V₃Ca₄O₇ (space group R3̄m, #166)
functional: r2SCAN+U
theoretical density: 4.24 g/cc
ΔE vs. competing phases: 29 meV per atom

Mn5GeB2 (space group I4/mcm), double counting: fixed, bands: pbesol, kelvin: 600
functional: PBEsol+DMFT at 600 K with a fixed double counting, paramagnetic
PM-state E_gap (DMFT): 0.0 eV
max. long-lived local moment mz (DMFT, PM phase): 1.62 Bohr magnetons
maximum instantaneous local moment along a single axis (DMFT): 2.49 Bohr magnetons

GaTaC (space group P3m1, #156)
functional: r2SCAN meta-GGA
V/N: 13 Å³ per atom

In₄Zn₂HgSe₉ (space group P3m1, #156)
functional: r2SCAN+rVV10
V/N: 26 Å³ per atom

wurtzite magnesium telluride, gap: G0W0, wavelength: 589, thickness: 500
functional: an independent-particle absorption spectrum (r2SCAN+rVV10, shifted to G0W0's gap)
calculated offset of the absorption edge above Eg: 0.02 eV
refractive index at a wavelength of 589 nm: 2.26
optical anisotropy Δn (589 nm): 0.017

FePd3Si2 (space group P21/m), double counting: fixed, bands: pbesol, kelvin: 600
functional: PBEsol+DMFT at 600 K with a fixed double counting, paramagnetic
PM-state E_gap (DMFT): 0.0 eV
effective mass enhancement from dynamical mean-field theory: 2.86
γ per formula unit (DMFT): 29.4 mJ/(mol K²)
max. long-lived local moment mz (DMFT, PM phase): 1.34 Bohr magnetons
maximum instantaneous local moment along a single axis (DMFT): 2.06 Bohr magnetons

MgSmBa₂N₃ (space group Pnma, #62)
functional: r2SCAN meta-GGA
theoretical density: 6.05 g/cc

gallium monoxide (space group Pnnm, #58)
functional: r2SCAN+rVV10
fraction of the positive contribution to thermal expansion canceled by modes with negative Grüneisen parameters at 300 K (r2SCAN): 9 %

RhCo₂ (space group Pnma, #62), (210) surface
functional: r2SCAN meta-GGA
workfunction: 4.8 eV

CuW2O6 (space group R32)
functional: r2SCAN meta-GGA
theoretical density: 8.43 g/cc
ΔE vs. competing phases: 120 meV per atom
cohesive energy: 6.03 eV/atom
DOS at the Fermi level: 0.20 per eV per atom

WBeN₂ (space group P3m1, #156)
functional: r2SCAN meta-GGA
E_form: -0.6 eV/atom

W3Mn2C (space group P4132)
functional: r2SCAN meta-GGA
K0: 243 GPa

W₂PdMgO₈ (space group P4₂/mmc, #131), (101) surface
functional: r2SCAN meta-GGA
surface energy σ: 0.5 J m⁻²

zinc molybdate (space group P6₃mc, #186)
functional: HSE06 hybrid DFT
calculated energy band gap: 6.0 eV
measured: ZnMoO4 (wolframite, P2/c): band gap 3.22 eV

In₂WO₇ (space group Pna2₁, #33), non-spin-polarized
functional: r2SCAN+rVV10
theoretical density: 7.17 g/cc
cohesive energy: 5.08 eV/atom

Fe₆Ni₃TeO₁₅ (space group R3c, #161), transition: Néel
functional: HSE06 fit to orders
T_N^MF (HSE06, energy mapping): 889 K
Curie–Weiss temperature ΘCW from a spin-model fit to HSE06 energies of magnetic orders: -791 K
magnon band width W_mag (HSE06 fit to spin configurations): 106 meV
magnon velocity from HSE06 energy mapping: 22.6 km/s

TaAl₂O₅ (space group P1̄, #2)
functional: r2SCAN meta-GGA
magnetization M: 0.0 μB/atom

Mn₂O₅P (space group C2/c, #15)
functional: HSE06 hybrid DFT
calculated minimum vertical gap between the valence and conduction bands: 2.85 eV
theoretical density: 3.99 g/cc
ΔE vs. competing phases: 23 meV per atom

Cu₁₅O₂₀As₂ (space group C2/m, #12)
functional: r2SCAN meta-GGA
E_form: -0.8 eV/atom

Al₄FeNaO₈ (space group P2/m, #10), (101̄) surface
functional: r2SCAN+U
surface energy σ: 1.1 J m⁻²

Rh₄FeCuO₈ (space group F4̄3m, #216)
functional: r2SCAN+U
E_form: -1.1 eV/atom

Mo₂RhTe₄ (space group P1̄, #2)
functional: r2SCAN+rVV10
V/N: 27 Å³ per atom

Mn2SiO5 (space group C2/c)
functional: r2SCAN+U
calculated minimum vertical gap between the valence and conduction bands: 0.91 eV

CoGaSn2Sb3 (space group Pmmm)
functional: r2SCAN+rVV10
maximum on-site magnetic moment: 0.86 Bohr magnetons
magnetization: 0.00 T
magnitude of the spin polarisation P at the Fermi energy: 0.00 %
E(lowest non-FM order) − E(FM): -16 meV per magnetic atom